Computed values

| Crystal | Case | Functional | Remark | Lowest segregation energy, referenced to a substitutional site in bulk Cu (negative values favour segregation) [eV] |
|---|---|---|---|---|
| Al at the Σ13 (320)[001] symmetric tilt grain boundary in fcc Cu | one solute atom per 0.69 nm² | r2SCAN | this method missed its lab check | -0.21 |